Simulation summary

crystal, symmetry, functional, result
CdHgMgS4Zn, No. 5, r2SCAN, mean nearest-neighbour (NN) distance of magnesium for a coordination number of 4 2.454 angstrom
Cd6MgS6Se2Zn, No. 42, HSE06, mean nearest-neighbour (NN) distance of magnesium for a coordination number of 4 2.473 angstrom
Ba2CaMgGe2, Pmc21, HSE06, mean nearest-neighbour (NN) distance of magnesium for a coordination number of 4 3.012 angstrom
Be3Cd2MgSe6, No. 1, HSE06, mean nearest-neighbour (NN) distance of magnesium for a coordination number of 4 2.534 angstrom
Hg7MgS2Te6, No. 6, PBEsol, mean nearest-neighbour (NN) distance of magnesium for a coordination number of 4 2.590 angstrom; mean nearest-neighbour (NN) distance of mercury for a coordination number of 4 2.809 angstrom
CdHgMg2Te4, No. 8, PBEsol, mean nearest-neighbour (NN) distance of magnesium for a coordination number of 4 2.789 angstrom
Cd3MgN8Ti4, No. 1, HSE06, mean nearest-neighbour (NN) distance of magnesium for a coordination number of 4 2.128 angstrom